First-principles data

| crystal | symmetry | case | functional | remark | result | measured |
|---|---|---|---|---|---|---|
| Zr4CN3 | #164 | - | r²SCAN+D3(BJ)-ATM | - | E_form -1.69 eV atom⁻¹ | - |
| TaW3S2Se6 | #156 | neutral tantalum on the tungsten site (site 2 of 3), supercell size: 36 atoms | sX-LDA | - | average DOS within approximately ±0.4 eV of the Fermi level 0.268 states/eV per atom | - |
| CaLaPd5P2 | #123 | substitutional zirconium impurity at the lanthanum site, substituted fraction x = 1/4 | r²SCAN+SOC | doubtful: it includes the strain energy of another functional's geometry | substitution energy 1.91 eV | - |
| alumina(010) surface | #15 | 5.7 Å thick | PBEsol | - | surface energy σ 1.67 J/m^2 | Al2O3 (phase not stated): mean surface energy = 0.905 J/m² (face) |
| Ta5Mo4Pt | #123 | - | EAM (force field) | - | Hill shear modulus 77.63 GPa; VRH Young's modulus 207.2 GPa; second-order elastic constant C11 287.3 GPa; second-order elastic constant C12 168.1 GPa; second-order elastic constant C13 170.8 GPa; second-order elastic constant C33 284.9 GPa | - |
| CaYTeSe(11-20) surface | #160 | 6.3 Å thick | r²SCAN+rVV10 | - | work function φ 2.73 eV | - |
| HfCuGe2(100) surface | #129 | 9.4 Å thick | HSE06 | - | average DOS within approximately ±0.2 eV of the Fermi level 0.365 states/eV per atom | - |
| Y2PtTe(10-10) surface | #166 | 10.6 Å thick | r2SCAN | - | surface energy σ 1.12 J/m^2 | - |
| TaPd3 | P21/m | (100) surface, 9.5 Å film | HISS | - | average DOS within approximately ±0.2 eV of the Fermi level 0.398 states/eV per atom | - |
| Ta2W3MoN6 | #8 | neutral tungsten on the tantalum site (site 2 of 2), 36-atom cell, μi = μi(pure element) | r2SCAN | - | E_form 2.17 eV | - |
| RhPt3Pd3 | #148 | neutral palladium vacancy, 28-atom cell, μi = μi(pure element) | r2SCAN | - | E_form 1.06 eV | - |
| palmierite-type Ba3Nb2O8 | R-3m | Ca substituting for Ba (6-fold site), 1 in 12 | PBEsol | doubtful: it includes the strain energy of another functional's geometry | substitution energy 0.62 eV | - |
| In6P2As3Sb | #156 | substitutional tin impurity at the phosphorus site (site 1 of 2), substituted fraction x = 1/6 | PET-MAD-S 1.6 (machine-learned potential) | - | substitution energy 0.69 eV | - |
| Ca3MgO4 | #47 | neutral magnesium vacancy, supercell size: 32 atoms | LAK | - | total spin moment ms of the cell 1.999 μ_B; highest spin magnetic moment among all atomic sites 0.260 μ_B | - |
| RhCo2NiAl4(10-10) surface | #166 | 3.5 Å thick | HSE06 | - | calculated energy band gap 0.00 eV | - |
| TiMo7 | #10 | - | LDA | - | average DOS within approximately ±0.4 eV of the Fermi level 0.600 states/eV per atom | - |
| TiRh3 | Pm-3m | Re substituting for Ti, 1 in 8 | r2SCAN | - | average DOS within approximately ±0.4 eV of the Fermi level 0.707 states/eV per atom | - |
| V8Au(101) surface | #139 | 11.6 Å thick | MS0 | - | work function φ 3.72 eV | - |
| Y2ZrAs3(110) surface | #139 | 11.2 Å thick | r²SCAN+SOC | - | work function φ 3.50 eV | - |
| Cu2InAlTe4(100) surface | #121 | 9.1 Å thick | PBEsol | - | ionization potential 4.59 eV | - |
| Si2GeO6 | #8 | - | r2SCAN | - | density 4.781 g cm⁻³; mean nearest-neighbour distance 1.799 angstrom; a 13.20 angstrom; cell parameter along the b axis 2.739 angstrom; lattice constant c 4.322 angstrom; lattice angle β of the conventional cell 92.66 deg | - |
| Pd2Au8Ag | #12 | - | PET-OMat-S (machine-learned potential) | - | volume per atom 17.4 Å³/atom | - |
| HfZrTi2N4 | #99 | substitutional lead impurity at the titanium site (site 2 of 2), substituted fraction x = 1/8 | TM | - | average DOS within approximately ±0.4 eV of the Fermi level 0.359 states/eV per atom | - |
| magnesium metasilicate ilmenite | - | substitutional rhenium impurity at the magnesium site, substituted fraction x = 1/14 | r2SCAN | - | a 4.731 angstrom; lattice constant c 13.69 angstrom; avg. dopant–NN distance (6 neighbors) 2.137 angstrom; lattice volume change on a per-atom basis 0.948 % | - |